Simulation summary

The $\mathrm{F_{i}}$–$\mathrm{V_{Ge}}$ pair in diamond-cubic Ge (at the measured lattice, charge 0, spin 1/2, about Cs symmetry, nucleus: Ge with 4 Ge at 2.43 to 2.45 Å, 2.43 Å from the atom with the most spin) was studied in PBEsol on HSE06 geometries (remark: sensitive to the k-mesh; the isotropic part lacks core polarization), where its isotropic ⁷³Ge hyperfine constant equals -10.2 MHz and its ⁷³Ge axial hyperfine parameter b (defined by A∥ = a + 2b) equals -2.07 MHz.

Within binary-encounter-Bethe (BEB) theory on Hartree-Fock orbitals with an ωB97M-V threshold, gaseous GeF(hmds) (name: (bis(trimethylsilyl)amido)fluorogermanium) (remark: this method missed its lab check) is found to have a maximum total EI cross section of 28.6 Å².

SiH$_{2}$I$_{2}$/IrSi(011) (b < a < c setting, Si-terminated) with 8.9 Cl/nm² preadsorbed (surface cell area 1.57 nm²) was studied in RPBE//rev-vdW-DF2 (remark: the same calculation in rev-vdW-DF2 missed its lab check on clean surfaces; it may split as it lands; an adsorbed state may be short-lived; it binds differently on the clean surface), where its ΔE$_{ads}$ relative to the clean surface (positive = weaker adsorption) equals -0.02 eV.

Al on Y's site next to Hf on Y's site in cubic Y2O3 (space group Ia-3) (charge 0, C1 symmetry, atom: the defect's Al, with 4 O as neighbours) was studied in r2SCAN, where its on-site force constant along the stiffest axis (all other atoms fixed) equals 23.8 eV/Å², its on-site IFC (intermediate axis, other atoms fixed) equals 20.7 eV/Å² and its self-force constant along the softest principal axis with the rest of the lattice frozen equals 13.8 eV/Å².

Within r²SCAN molecular dynamics, the Mo PKA in MoS$_{2}$ (2H polytype (6 S neighbours), 150-atom box at 0 K on the r2SCAN+rVV10 lattice, knock-on velocity parallel to [-1 0.5 0.5 0.29], 24° from head-on at a bonded neighbour, clearing the S atom 2.2 Å ahead by 1.0 Å) is found to have a maximum kinetic energy of any atom other than the PKA at a recoil energy of 6.91 eV of 1.9 eV, a maximum kinetic energy of any atom other than the PKA at a recoil energy of 11.9 eV of 3.8 eV, a maximum kinetic energy of any atom other than the PKA at a recoil energy of 14.3 eV of 4.6 eV, a maximum kinetic energy of any atom other than the PKA at a recoil energy of 17.2 eV of 5.7 eV, a maximum kinetic energy of any atom other than the PKA at a recoil energy of 18.8 eV of 6.4 eV and a maximum kinetic energy of any atom other than the PKA at a recoil energy of 20.6 eV of 7.1 eV.

gaseous Hf(C12H28N2Si2)2 (C12H28N2Si2 has SMILES C[Si](C)(C)[N-]C1CCCCC1[N-][Si](C)(C)C) (from the crystal with space group P31, 3 formula units per primitive cell, hypothetical packing copied from the Zr analogue) was studied in rev-vdW-DF2, where its dipole moment magnitude equals 0.00 D and its mean r(Hf–N) equals 2.048 angstrom.

Within r2SCAN, the point defect $\mathrm{N_{O}}$ in A-La$_{2}$O$_{3}$ (net spin moment: 0 μB for charge +1, 1 μB for charge 0, metastable defect configuration for charge +1) (remark: one charge is never the lowest (negative U); a lower electronic state was found; less sure for a partly filled level; one charge would lose its carrier to a band; the host itself traps this carrier about as well; this method missed its lab check) is found to have a (+/0) thermodynamic transition level above the valence band edge of -0.48 eV and a donor ionization energy (+/0) of 4.70 eV.

Within HSE06 on r²SCAN geometries, an O atom (bonded to 1 In and 3 Zn; 3.11 Å from the defect) at an O vacancy (charge +2; the missing O was bonded to 2 In and 2 Zn; nearest metals In at 2.1 Å, Zn at 2.2 Å, In at 2.6 Å, Zn at 2.8 Å and In at 3.4 Å) in amorphous mixed oxide of indium, gallium and zinc in the atomic proportions 5:1:3 (remark: such values missed their lab check; a learned potential made the glass) is found to have a nuclear quadrupole coupling constant C_Q of ¹⁷O of 2.57 MHz.

A Zn atom (bonded to 4 O; 4.00 Å from the defect) at an O vacancy holding one H (charge -1; as H on metal; the missing O was bonded to 1 In, 1 Ga and 2 Zn; nearest metals Ga at 2.0 Å, Zn at 2.1 Å, Zn at 2.1 Å, In at 2.5 Å and Ga at 3.3 Å) in amorphous In-Ga-Zn oxide (In:Ga:Zn = 3:1:2) was studied in r2SCAN (remark: not checked against measurements; a learned potential made the glass; it may ionize in a larger cell; metals trap two of the electrons, and in HSE06 such forms are almost never as stable as charge +1; without the cell's charged background, about 0.2 eV higher per unit of positive charge; with the core hole its sign may differ), where its Zn 1s XPS binding energy shift (initial-state approximation) referenced to the mean of all Zn sites in the defect-free film equals -0.16 eV and its initial-state Zn 1s core-level binding energy shift relative to the same atom in the defect-free structure equals 0.04 eV.

the dissociation of adsorbed CF$_{3}$C(O)$_{2}$CC(CF$_{3}$)O into adsorbed CF$_{3}$C(O)CC(CF$_{3}$)O and O on Rh(100) was studied in RPBE//rev-vdW-DF2, where its transition-state energy relative to the adsorbed reactant equals 0.17 eV.

Within PBEsol on HSE06 geometries, the point defect $\mathrm{Mo_{Ga}}$ in β-Ga$_{2}$O$_{3}$ (charge +1, spin 1, on the Ga site with 6 O at a mean 2.00 Å, about C1 symmetry, nucleus: O with 2 Ga at 1.84 to 1.96 Å and 1 Mo at 2.03 Å, 2.03 Å from the atom with the most spin) is found to have a ¹⁷O A$_{iso}$ of -1.64 MHz, a ¹⁷O anisotropic hfi parameter (A∥ − a)/2 of -4.06 MHz, a nuclear quadrupole coupling constant of ¹⁷O of 4.44 MHz and a Voronoi spin population of the atom of 0.105 electrons.

Within HSE06-D3(BJ)//r²SCAN+rVV10, the etch step *AsH2 + *AsH → *As + AsH3(g) (AsH3 forming from AsH2 and a neighbouring AsH; once the site has reacted with 3 HBr) on bare GaAs(110) (1.35 nm² cell) (remark: not checked against measurements; a better way to the gas may need less; the initial surface may have a lower form) is found to have an overall energy barrier (largest increase from any state to a subsequent one, including desorption) of 1.59 eV.

The etch step F(g) → F (on its neighbour Si), with the surface's Si-Si (the named bond) parted (the first reaction of F• near the Si-Si dimer bond of (*Si)2(*SiCl)SiCl) on Cl-terminated Si(100)-(2×1), one Cl per dimer atom (1.18 nm² surface cell) was studied in HSE06-D3(BJ)//r²SCAN+rVV10 (remark: this method missed its lab check on barriers; a barrierless path may exist; a lower path may exist; another bond may react more easily; its electronic state is in doubt; semilocal DFT tends to lower or remove radicals' barriers; the etchant has already bound at the start; the saddle may be that of another motion), where its forward activation barrier from an intermediate state equals 0.47 eV, its transition-state energy relative to the separated reactants equals -1.89 eV and its overall energy barrier (largest energy rise from any state to any later state) equals 0.47 eV.

a capacitor at V = 0 (film: wurtzite Ga$_{0.67}$Sc$_{0.33}$N (0001), both electrodes: TiC (111) with Ti termination) (8 cation planes across the film, ordered cation sublattice with zigzag chains of the minority species, film's in-plane lattice imposed on NaCl-type TiC, no domain walls) was studied in RPBE on r²SCAN+rVV10 geometries (remark: the same calculation in r2SCAN+rVV10 missed its lab check; the electrode is strained by up to 6.3%; an interface reacted; rough, as the potential in the film isn't linear; includes any change in the interface's bonding), where its electron barrier change ΔΦ$_{n}$ upon polarization switching (away from the electrode minus toward it) equals 0.47 eV.

The point defect $\mathrm{Ti_{Mo}}$ in Mo$_{2}$C (space group #60) was studied in r2SCAN (remark: not checked against measurements), where its dissolution energy of Ti with elemental bulk Ti and Mo as reference states equals -1.52 eV.

The point defect $\mathrm{Nb_{Si}}$ in 4H-SiC (space group #186) (4H polytype, -1 charge state, spin-1, cubic (k) Si site, roughly C3v symmetry) was studied in PBEsol on HSE06 geometries, where its net spin magnetization summed over all C sites equals 0.45 electrons, its net spin magnetization summed over all Nb sites equals 1.06 electrons and its net spin magnetization summed over all Si sites equals 0.49 electrons.